{"formula": "Pb2Fe2OS2F2", "sg": "I4/mmm, #139", "case": "-3% biaxial strain in the (001) plane, other dimensions held", "xc": "DFT (r2SCAN)", "magnetization M [μB per atom]": 0.9}
{"formula": "awaruite (Ni3Fe)", "xc": "DFT-PBEsol", "magnetization M [μB per atom]": 1.2, "expt.": "saturation moment per atom = 1.22 μB (single crystal, 300 K, atomically ordered, volume magnetization)"}
{"formula": "ZrFe5O3", "sg": "P31m, #157", "xc": "PBEsol+SOC", "magnetization M [μB per atom]": 1.6}
{"formula": "L12 FePt3", "sg": "Pm-3m", "xc": "r²SCAN+SOC", "remark": "not the ground state", "magnetization M [μB per atom]": 1.2, "expt.": "FePt3 (disordered, Fm-3m): saturation moment per atom = 1 μB (disordered by plastic deformation, 24.9 at.% Fe)"}
{"formula": "WFe2", "sg": "Fd-3m, #227", "xc": "DFT (LDA)", "magnetization M [μB per atom]": 0.7}
{"formula": "FeAuF6", "sg": "R-3", "xc": "LDA+U", "magnetization M [μB per atom]": 0.4}
{"formula": "VNiIrPt", "sg": "Pmmm", "xc": "LDA (VWN)", "magnetization M [μB per atom]": 0.0}
{"formula": "rhombohedral LaFeO3", "case": "at 5 GPa", "xc": "hybrid DFT (HSE06)", "magnetization M [μB per atom]": 1.0, "expt.": "LaFeO3 (orthorhombic perovskite, Pnma) at ambient pressure: saturation moment per atom = 0.0088 μB (single crystal, in a saturating field, weak ferromagnetic moment of canted antiferromagnet, bulk)"}